First-principles data

[r²SCAN] LaAuSi in I41md: magnetic moment = 0.0 μB per atom
[r²SCAN] orthorhombic GaAcGe(110) in Imma, #74: surface energy = 0.9 J/m²